{"compound": "SnAl4Pd3La2", "space_group": "P-4m2", "method": "DFT-r2SCAN", "resistivity times mean free path along worst axis [×10⁻¹⁶ Ω m²]": 40.2}
{"compound": "Pd4YLa", "space_group": "Cmcm", "method": "DFT-r2SCAN", "resistivity times mean free path along worst axis [×10⁻¹⁶ Ω m²]": 40.8}
{"compound": "InCuLa4", "space_group": "C2/c", "method": "DFT-r2SCAN", "resistivity times mean free path along worst axis [×10⁻¹⁶ Ω m²]": 39.9}
{"compound": "Cu4Pt2Ni", "space_group": "P1", "method": "DFT-r2SCAN", "resistivity times mean free path along worst axis [×10⁻¹⁶ Ω m²]": 22.4, "spin polarisation of current [%]": 51}
{"compound": "Ni7Ba3B2", "space_group": "R-3m", "method": "DFT-r2SCAN", "resistivity times mean free path along worst axis [×10⁻¹⁶ Ω m²]": 35.5}
{"compound": "BiBaSb", "space_group": "P21/m", "method": "r2SCAN+rVV10", "resistivity times mean free path along worst axis [×10⁻¹⁶ Ω m²]": 267}
{"compound": "PtCuPSe2", "space_group": "Cmc21", "method": "DFT-r2SCAN", "resistivity times mean free path along worst axis [×10⁻¹⁶ Ω m²]": 223}
{"compound": "GaNb3Si", "space_group": "Cmmm", "method": "DFT-r2SCAN", "resistivity times mean free path along worst axis [×10⁻¹⁶ Ω m²]": 24.3}
{"compound": "Sn2Au9Ca3", "space_group": "Immm", "method": "DFT-r2SCAN", "resistivity times mean free path along worst axis [×10⁻¹⁶ Ω m²]": 24.3}
{"compound": "ErRhSi", "space_group": "Pnma", "method": "DFT-r2SCAN", "resistivity times mean free path along worst axis [×10⁻¹⁶ Ω m²]": 28.6}
{"compound": "Ru2YGe2B", "space_group": "P4/mmm", "method": "DFT-r2SCAN", "resistivity times mean free path along worst axis [×10⁻¹⁶ Ω m²]": 18.8}
{"compound": "AuHf4C2", "space_group": "Cmcm", "method": "DFT-r2SCAN", "resistivity times mean free path along worst axis [×10⁻¹⁶ Ω m²]": 37.1}
{"compound": "In4CuSc5", "space_group": "P4/mmm", "method": "DFT-r2SCAN", "resistivity times mean free path along worst axis [×10⁻¹⁶ Ω m²]": 31.7, "spin polarisation of current [%]": -3}
{"compound": "Al3PdHf2", "space_group": "P63/mmc", "method": "DFT-r2SCAN", "resistivity times mean free path along worst axis [×10⁻¹⁶ Ω m²]": 21.6, "spin polarisation of current [%]": -24}
{"compound": "Co9Nb2La", "space_group": "R-3m", "method": "DFT-r2SCAN", "resistivity times mean free path along worst axis [×10⁻¹⁶ Ω m²]": 17.1, "spin polarisation of current [%]": 27}
{"compound": "Ga3InMg12", "space_group": "P4/mmm", "method": "DFT-r2SCAN", "resistivity times mean free path along worst axis [×10⁻¹⁶ Ω m²]": 11.0}